MACE-MPA-0 (machine-learned potential) run on SnSe2, 2D slab, -1.5% biaxial strain in its plane finished: frequency of the lowest Γ-point optical mode (negative values denote imaginary frequencies) = 112.6 cm-1